DFT (r2SCAN) predicts that the orthorhombic Al2Fe3B2(100) surface [Cmmm] (film thickness 4.3 Å) has a net moment of 1.01 μB/atom. DFT (r2SCAN) predicts that the monoclinic Ca4PBr5(010) surface [C2/m] (film thickness 8.3 Å) has a surface energy of 0.54 J/m2. DFT (PBEsol) gives the tetragonal SnZnTl2Se4(100) surface [I-42m] (film thickness 12.0 Å) a surface energy of 0.20 J/m2. r2SCAN+rVV10 gives a Zn-for-Ni substitution in orthorhombic Sn2CuNiPd4 [Pmmm] (substituted fraction x = 1/4) a density of states within about 0.4 eV of the Fermi level of 0.425 states/eV per atom. rMS-RPBEl predicts that TaMn2Ge [Fm-3m] has a net moment of 1.27 μB/atom. DFT (r2SCAN) predicts that an As-for-P substitution in hexagonal BiPO4 [P3121] (substituted fraction x = 1/6) has a lattice constant a of 7.031 Å, a lattice constant c of 6.519 Å, a mean distance from the doped site to its 4 nearest neighbours of 1.685 Å and a change in volume per atom of 1.700 %. HISS predicts that a neutral Pb-on-Sn antisite (next to 3 Se) in PbSnSSe [Pm] (32-atom cell) has a computed widest gap near the Fermi level of 1.240 eV and a computed gap between filled and empty levels of 1.240 eV. r2SCAN+D3(BJ) gives the rhombohedral RhSrF6(11-20) surface [R-3m] (film thickness 3.6 Å) an ionization energy of 7.50 eV. DFT (r2SCAN) predicts that the (100) surface of Ta2Mo [C2/m] (4.0 Å film) has a work function of 4.12 eV. DFT (r2SCAN) predicts that a (110) film of SnZnRhIr (t ≈ 9 Å, outermost Ir atoms replaced with Co) has a density of states within about 0.2 eV of the Fermi level of 0.384 states/eV per atom, a spin polarisation near the Fermi level of -19.05 % and a largest spin moment on one atom of 1.681 μB. r2SCAN+D3(BJ)-ATM+SOC predicts that orthorhombic Mo10WTiTa4 [Cmmm] has a density of states within about 0.4 eV of the Fermi level of 0.575 states/eV per atom. DFT (r2SCAN) gives the tetragonal Ni2CoV3(101) surface [P4/mmm] (film thickness 9.8 Å) a density of states within about 0.2 eV of the Fermi level of 1.185 states/eV per atom. DFT (r2SCAN) predicts that the monoclinic W8Ta2Ti(001) surface [C2/m] (film thickness 13.7 Å) has a work function of 3.94 eV. HSE12s gives the (001) surface of BaRh4Sn6 [I-42m] (9.6 Å film) a computed band gap of 0.00 eV. optB86b-vdW gives Y3IrAl3SnGe [P3] a density of states within about 0.4 eV of the Fermi level of 0.300 states/eV per atom. MACE-MPA-0 (machine-learned potential) predicts that orthorhombic Mn2WReTa4 [Pmm2] has a transverse speed of sound in a polycrystal of 2.823 km/s and an elastic Debye temperature of 375.6 K.